With r2SCAN+rVV10, we obtain for orthorhombic AlNd3S6 in Cmc21 a hole effective mass along [001] of 0.60 m_e, a hole mass along the a-axis of 5.8 m_e and a m*_h,b of 7.1 m_e. Calculations on cubic InV4Nb in F-43m with r2SCAN yield an ω_p of 3.36 eV, a root-mean-square Fermi velocity of 2.34 ×10⁵ m/s and a ρ_0 × λ of 12.0 ×10⁻¹⁶ Ω m². With r2SCAN, we obtain for Sr3Ir4Zn2 in C2/m a stiffness matrix element C44 of 43.6 GPa, a stiffness matrix element C55 of 28.6 GPa, a stiffness matrix element C66 of 22.6 GPa, a stiffness matrix element C15 of -13.2 GPa, a stiffness matrix element C25 of 20.0 GPa and a stiffness matrix element C35 of 28.9 GPa. With r2SCAN+U, we obtain for monoclinic VSrF4 in C2/c a Pugh's ductility index (B/G) of 2.35, a speed of longitudinal sound waves of 5.19 km/s, a sound velocity v_T (shear mode) of 2.70 km/s, a mean sound velocity v_m of 3.02 km/s, a Debye temperature T_D of 369 K and a minimum lattice thermal conductivity of 0.99 W/m·K. With r2SCAN, we obtain for tetragonal AuHf2Sb3 in P-4m2 a shear modulus of 44.3 GPa, a modulus of elasticity in tension of 117 GPa, a Poisson's ratio of 0.32, a density of 11.2 g/cm³, a bulk modulus (K) of 107 GPa and a universal elastic anisotropy index of 1.0. With r2SCAN, we obtain for rhombohedral Au3Pd3Hf2 in R32 a number of 5d electrons per hafnium atom in filled states of 3.0, an occupied Hf 5d band center relative to the Fermi level of -2.81 eV, a number of 4d electrons per palladium atom in filled states of 9.3, an occupied Pd 4d band center relative to the Fermi level of -2.92 eV, a number of 5d electrons per gold atom in filled states of 9.6 and an occupied Au 5d band center relative to the Fermi level of -4.97 eV. With r2SCAN, we obtain for orthorhombic WTiAs2 in Imm2 (remark: metallic, and in good metals electrons carry most of the heat) a Pugh's ductility index (B/G) of 1.76, a speed of longitudinal sound waves of 5.57 km/s, a sound velocity v_T (shear mode) of 3.17 km/s, a mean sound velocity v_m of 3.52 km/s, a Debye temperature T_D of 413 K and a minimum lattice thermal conductivity of 1.0 W/m·K. With r2SCAN, we obtain for the Mössbauer hyperfine parameters of 189Os in cubic Os4Ho3Ge13 in Pm-3n an isomer shift δ at the Os site referred to the iridium-189 source of 0.33 mm/s. With r2SCAN, we obtain for tetragonal Pd3CoY4 in P4/mmm a formation enthalpy of -0.7 eV atom⁻¹. Calculations on trigonal In6PtCa2 in P-3m1 with r2SCAN yield a formation enthalpy of -0.5 eV atom⁻¹. Calculations on triclinic MoMgAc2O6 in P-1 with r2SCAN+U shifted to the HSE06 gap yield a n(0) of 2.17, a clamped-ion dielectric permittivity ε(∞) of 4.70, a n at 589 nm of 2.23, a long-wavelength birefringence of 0.070, a birefringence Δn at 589 nm of 0.082 and an E_onset (direct absorption, α = 1/μm) of 3.61 eV. With r2SCAN, we obtain for tetragonal GaFe19N5 in P4/m a net magnetization of 2.15 T and a P(E_F) of -67 %.